DFT results

Crystal, Space group, System, experiment, Functional, Result
orthorhombic Cd3WN4, Pmn21, -, -, DFT (PBEsol), me* 0.73 m₀
BaTaO3, Pm-3m, -, -, DFT (PBE), V/N 13.9 Å³/atom
orthorhombic Ga6P5As, Pmm2, "neutral arsenic-on-phosphorus antisite (site 3 of 3), simulation box of 24 atoms", -, DFT (PBE), average outward movement of the atoms coordinating the defect site 0.064 Å; maximum displacement of a host atom from its unrelaxed position 0.071 Å
monoclinic ZrO2, P21/c, -, "formation enthalpy = -1100.6 kJ/mol (monoclinic, 298 K)", DFT (PBEsol), ΔHf -3.57 eV per atom
orthorhombic PtNiSi2, Pmc21, -, -, MACE-MPA-0 (machine-learned potential), V/N 13.7 Å³/atom
tetragonal BiInH6, P4/mmm, "neutral bismuth vacancy, 32-site supercell, all Δμ = 0 relative to the elemental phases", -, SevenNet-0 (machine-learned potential), formation energy -0.42 eV
orthorhombic In3P2As (010) surface, Imm2, thickness t = 6.4 Å, -, MS2, CBM depth below vacuum 4.56 eV
HfCoSi, F-43m, -, -, PET-OMat-S (machine-learned potential), "speed of sound (longitudinal, polycrystalline) 4.905 km s⁻¹; vt (polycrystal) 2.491 km s⁻¹; elastic-constant Debye temperature TD 329.1 K"
rhombohedral Y2Sc3N5, R-3m, -, -, DFT-LDA, lattice parameter along the a axis 3.246 Å; length of lattice vector c 39.75 Å
CdZnSSe, P3m1, "(11-20) surface, 8.1 Å film", -, DFT (PBE), CBM depth below vacuum 3.96 eV
monoclinic TaNbC, Cm, "phosphorus substitutional on carbon (site 2 of 2), 16.7% P doping", -, PW91, density of states within about 0.4 eV of the Fermi energy 0.411 states/eV per atom
monoclinic SiGe, C2/c, "neutral germanium-on-silicon antisite, 32-atom supercell, Ge-rich conditions", -, DFT (PBEsol), formation energy 0.27 eV